DFT results

pseudomorphic Si$_{0.5}$Ge$_{0.5}$ layer on the Si(001) substrate, interstitial H (charge +1; 8.3 Å into the Si0.5Ge0.5 from the interface; nearest its centre are H at 0.0 Å, Si at 1.6 Å and Ge at 1.7 Å) in a stack by PBEsol on HSE06 geometries (remark: atoms' shifts narrowly missed their lab check; one small model of the interface) => initial-state Si 2p binding-energy shift caused by the defect (mean over 2 atoms 4.2 Å from the defect's centre) 0.24 eV